Simulation summary

crystal; symmetry; theory; mean distance from Zn to its 6 nearest neighbours [Å]; mean distance from Cd to its 6 nearest neighbours [Å]
monoclinic Sr2Ir2Zn3Cd; No. 6; DFT-r2SCAN; 2.642; 2.702